{"compound": "intermetallic Ta6MoIr(001) surface", "space_group": "I4/mmm", "system": "outermost layer 2 Ta, subsurface 2 Ta and 2 Ta", "method": "r2SCAN meta-GGA", "work function [eV]": 4.02}
{"compound": "intermetallic Fe8Pt(110) surface", "space_group": "I4/mmm", "system": "outermost layer 3 Fe, subsurface 3 Fe", "method": "r2SCAN meta-GGA", "work function [eV]": 4.78}
{"compound": "tantalum sulfide (Ta3S5)", "space_group": "P1", "system": "(100) facet, outermost layer TaS, subsurface S and TaS", "method": "r2SCAN meta-GGA", "work function [eV]": 4.79}
{"compound": "intermetallic YRu2Zn20(111) surface", "space_group": "Fd-3m", "system": "outermost layer Y, subsurface 3 Zn", "method": "r2SCAN meta-GGA", "work function [eV]": 3.25}
{"compound": "lanthanum copper oxide (La5Cu5O13)", "space_group": "P4/m", "system": "(110) facet, outermost layer a half layer of LaCuO, subsurface O", "method": "r2SCAN meta-GGA", "work function [eV]": 4.21}
{"compound": "Ag2HgS2SnTe2(111) surface", "space_group": "Fmm2", "system": "outermost layer a half layer of Te, subsurface Ag", "method": "r²SCAN+rVV10", "work function [eV]": 5.49}
{"compound": "intermetallic Li3Al2(01-12) surface", "space_group": "R-3m", "system": "outermost layer Li, subsurface Li and Al", "method": "r2SCAN meta-GGA", "work function [eV]": 2.95}
{"compound": "BaNi2P2", "space_group": "I4/mmm", "system": "(101) surface, ending in P over Ni", "method": "r2SCAN meta-GGA", "work function [eV]": 4.14}
{"compound": "intermetallic ZrVAl(011) surface", "space_group": "Imma", "system": "outermost layer a half layer of Zr, subsurface V2Al", "method": "r2SCAN meta-GGA", "work function [eV]": 3.46}
{"compound": "hafnium phosphide (Hf3P2)", "space_group": "Pnma", "system": "(100) facet, outermost layer Hf, subsurface P", "method": "r2SCAN meta-GGA", "work function [eV]": 3.97}
{"compound": "ordered In0.7Ga0.3(01-1) surface", "space_group": "P-1", "system": "outermost layer a half layer of Ga, subsurface In", "method": "r2SCAN meta-GGA", "work function [eV]": 4.01}
{"compound": "zirconium aluminum nitride (Zr3AlN)", "space_group": "Cmcm", "system": "(001) facet, outermost layer ZrAl, subsurface Zr", "method": "r2SCAN meta-GGA", "work function [eV]": 3.87}
{"compound": "Ti2Ga3", "space_group": "P4/m", "system": "(110) surface, ending in half a plane of Ga over TiGa", "method": "r2SCAN meta-GGA", "work function [eV]": 4.30}
{"compound": "ZrPtSi", "space_group": "Pnma", "system": "(001) surface, ending in Zr over Si", "method": "r2SCAN meta-GGA", "work function [eV]": 3.87}
{"compound": "Ru2Ge3", "space_group": "Pbcn", "system": "(010) surface, ending in Ru over RuGe2", "method": "r2SCAN meta-GGA", "work function [eV]": 4.56}
{"compound": "Zr6FeTe2", "space_group": "P-62m", "system": "(21-30) surface, ending in half a plane of Zr over Zr, Te, 2 Zr and Fe", "method": "r2SCAN meta-GGA", "work function [eV]": 3.27}
{"compound": "B2 NiSi(111) surface", "system": "outermost layer a half layer of Ni, subsurface Si", "method": "r2SCAN meta-GGA", "work function [eV]": 4.71, "lab value": "NiSi (Pnma): work function = 4.82 eV"}
{"compound": "tantalum silicide (Ta5Si)", "space_group": "Cmmm", "system": "(110) facet, outermost layer a half layer of Si, subsurface Ta", "method": "r2SCAN meta-GGA", "work function [eV]": 4.34}
{"compound": "samarium copper silicide (SmCuSi)", "space_group": "P63/mmc", "system": "(0001) facet, outermost layer CuSi, subsurface Sm", "method": "r2SCAN meta-GGA", "work function [eV]": 5.05}
{"compound": "calcium magnesium platinum silicide (CaMgPt2Si2)", "space_group": "P-3m1", "system": "(10-10) facet, outermost layer PtSi, subsurface PtSi", "method": "r2SCAN meta-GGA", "work function [eV]": 4.69}
{"compound": "Ti6Si2B", "space_group": "P-62m", "system": "(10-10) surface, ending in Ti over Si", "method": "r2SCAN meta-GGA", "work function [eV]": 4.04}
{"compound": "LaAu2Si2", "space_group": "I4/mmm", "system": "(103) surface, ending in Au over Si", "method": "r2SCAN meta-GGA", "work function [eV]": 4.15}
{"compound": "intermetallic SrMgPdSn2(101) surface", "space_group": "P4/nmm", "system": "outermost layer Sr, subsurface MgSn", "method": "r2SCAN meta-GGA", "work function [eV]": 3.12}
{"compound": "intermetallic CuAgGa4(101) surface", "space_group": "P4/mmm", "system": "outermost layer Ga, subsurface Ga and CuAg", "method": "r2SCAN meta-GGA", "work function [eV]": 4.42}
{"compound": "zirconium iodide (ZrI3)", "space_group": "P63/mcm", "system": "(11-20) facet, outermost layer I (out of 3 I), subsurface 2 I (out of 3 I) and 2 Zr", "method": "r²SCAN+rVV10", "work function [eV]": 3.94}
{"compound": "magnesium cobalt sulfide (MgCo2S4)", "space_group": "Fd-3m", "system": "(110) facet, outermost layer MgCoS2, subsurface S", "method": "r2SCAN meta-GGA", "work function [eV]": 5.10}
{"compound": "Mg4PdPt2Ag", "space_group": "R-3m", "system": "(10-11) surface, ending in Mg over Pt, Mg and Pd", "method": "r2SCAN meta-GGA", "work function [eV]": 3.60}
{"compound": "rock-salt SY(111) surface", "space_group": "Fm-3m", "system": "outermost layer S, subsurface Y", "method": "r2SCAN meta-GGA", "work function [eV]": 5.18}
{"compound": "intermetallic BaFe2Al9(0001) surface", "space_group": "P6/mmm", "system": "outermost layer a half layer of Al, subsurface BaFe2Al3", "method": "r2SCAN meta-GGA", "work function [eV]": 3.99}
{"compound": "L10 CoPt", "space_group": "P4/mmm", "system": "(100) surface, ending in Co over Pt", "method": "r2SCAN meta-GGA", "work function [eV]": 4.32}
{"compound": "Zr3Fe3GaGe2", "space_group": "P-62m", "system": "(10-10) surface, ending in Zr over Ge", "method": "r2SCAN meta-GGA", "work function [eV]": 3.69}
{"compound": "CGaTa2 MAX phase(10-11) surface", "space_group": "P63/mmc", "system": "outermost layer a half layer of C, subsurface Ga", "method": "r2SCAN meta-GGA", "work function [eV]": 4.33}